Calculated properties

1. La–Pb pair (neutral atoms, isolated), lowest electronic state found, relative to the separated-atom limit: scalar-relativistic CCSD(T) (remark: not checked against measurements) pair interaction energy at an interatomic distance of 0.45 Å 6777.6 eV, pair interaction energy at an interatomic distance of 0.5 Å 4928.9 eV, pair interaction energy at an interatomic distance of 0.6 Å 2722.5 eV, pair interaction energy at an interatomic distance of 0.7 Å 1580.1 eV, pair interaction energy at an interatomic distance of 0.9 Å 608.3 eV, pair interaction energy at an interatomic distance of 1 Å 387.9 eV
2. Lu–Re pair (neutral atoms, isolated), lowest electronic state found, relative to the separated-atom limit: scalar-relativistic MP2 (remark: not checked against measurements; lacks spin-orbit coupling, which matters here; less sure, as one determinant describes the pair poorly) pair interaction energy at an interatomic distance of 2 Å -1.035 eV, pair interaction energy at an interatomic distance of 2.2 Å -1.344 eV
3. Os–Tl pair (neutral atoms, isolated), lowest electronic state found, relative to the separated-atom limit: scalar-relativistic CCSD(T) (remark: not checked against measurements) pair interaction energy at an interatomic distance of 0.45 Å 8068.8 eV, pair interaction energy at an interatomic distance of 1 Å 354.2 eV, pair interaction energy at an interatomic distance of 1.1 Å 226.6 eV
4. an isolated pair of neutral Lu and Pb atoms, lowest electronic state found, relative to the separate atoms: scalar-relativistic ωB97M-V (remark: not checked against measurements) pair interaction energy at an interatomic distance of 1 Å 330.8 eV, pair interaction energy at an interatomic distance of 1.1 Å 212.5 eV